First-principles data

HfO2 in Pca21, No. 29, arsenic-on-oxygen substitution, on the 4a site with 3 Hf + 1 O neighbours at a mean 2.21 Å by G0W0 from r2SCAN + r2SCAN relaxation energies (remark: an unsure finite-size correction; the host's gap may be too narrow; not converged with the cell's size; not checked against measurements) -> (+5/+3) defect level above the top of the valence band 2.31 eV
4H-SiC in P63mc, No. 186, carbon vacancy, on the quasi-cubic site of C, net spin 0 μB at charge 0 and 1 μB at charge -1 by DD-r2SCAN (remark: one charge is never the lowest (negative U)) -> acceptor ionization energy (0/−1) 2.83 eV, (0/−1) defect level below the bottom of the conduction band 0.67 eV